Sr4AlNbO8 (space group P2_1/c), Nb vacancy (V(Nb))
functional: r2SCAN with HSE06 band edges
remark: further charges may be stable
emission FWHM at 300 K for electron capture in charge state -4: 0.60 eV

Ba2Y(CO3)2F3 (space group Pbcn), substitutional S on the F site (S(F)), Wyckoff position 8d at (0.09, 0.15, 0.58)
functional: r2SCAN with HSE06 band edges
remark: further charges may be stable
emission FWHM at 300 K for electron capture in charge state 0: 0.63 eV

orthorhombic YF3 (space group Pnma), F vacancy (V(F)), Wyckoff position 8d at (0.17, 0.56, 0.88)
functional: DD-RSH-CAM
remark: further charges may be stable
emission linewidth at 300 K for hole capture by the 0 charge state: 0.82 eV

La2O2Se (space group P-3m1), O vacancy (V(O))
functional: r2SCAN with HSE06 band edges
remark: further charges may be stable
emission FWHM at 300 K for electron capture in charge state +2: 0.44 eV

Na3Sn2ClF6 (space group R-3c), F vacancy
functional: r2SCAN with HSE06 band edges
emission linewidth at 300 K for hole capture by the 0 charge state: 0.63 eV

Be2GeSiP4 (space group I-4), Ge vacancy
functional: r2SCAN with HSE06 band edges
remark: further charges may be stable
emission linewidth at 300 K for hole capture by the 0 charge state: 0.32 eV

CdCON2H4Cl2 (space group P-1), substitutional Eu on the Cd site (Eu(Cd))
functional: r2SCAN+rVV10 with HSE06 band edges
emission FWHM at 300 K for electron capture in charge state +1: 0.49 eV

BaBi2O4 (space group C2/m), interstitial O (O(i))
functional: r2SCAN+rVV10 with HSE06 band edges
remark: further charges may be stable
emission linewidth at 300 K for hole capture by the -1 charge state: 0.58 eV